Simulation summary

Y3GaS6 (space group #36), (111) facet, outermost layer GaS, subsurface S, from the bulk band edges; HSE06; electron affinity χ: 3.17 eV
theta-alumina, Si substituting for Al paired with Mg substituting for Al; HSE06; metastable (−2/−1) thermodynamic transition level above the valence band edge: 6.45 eV; metastable (−2/−1) thermodynamic transition level below the conduction band edge: 0.12 eV
Cu2MgSnTe4 (space group #82), F substituting for Te; r²SCAN+rVV10 with HSE06 band edges (remark: further charges may be stable); (−1/+1) thermodynamic transition level above the valence band edge: 0.30 eV; (−1/+1) thermodynamic transition level below the conduction band edge: 0.42 eV
ordered Cd0.5Zn0.5Te (space group #115), H interstitial; r²SCAN+rVV10 with HSE06 band edges; (−1/+1) thermodynamic transition level above the valence band edge: 0.96 eV; (−1/+1) thermodynamic transition level below the conduction band edge: 0.86 eV
rubidium triiodide (space group #62), vacancy on the I sublattice, Wyckoff position 4c at (0.34, 0.25, 0.35); HSE06 (remark: From another starting structure this defect rearranged the whole cell, so a lower form exists, its energies are upper limits, and its levels may be wrong); (0/+1) thermodynamic transition level above the valence band edge: 1.20 eV; (0/+1) thermodynamic transition level below the conduction band edge: 1.38 eV; (−1/0) thermodynamic transition level above the valence band edge: 1.30 eV; (−1/0) thermodynamic transition level below the conduction band edge: 1.28 eV
MnSb2O4 (space group P42/mbc), (100) surface, ending in SbO2 over Sb, from the bulk band edges; HSE06; valence band maximum below the vacuum level: 6.47 eV
Y0.75La2.25Ru (space group #62), chemically disordered alloy; r2SCAN; mixing energy: 6.0 meV per atom; regular solution parameter Ω: 0.043 eV per shared site; density ρ: 6.58 g/cm3; (V − V_Vegard)/V_Vegard: 0.8 %
CuMgF5 (space group C2/c), neutral Mg vacancy, Mg-rich; r2SCAN; unrelaxed defect formation energy: 13.60 eV; change in total magnetization: 2 Bohr magnetons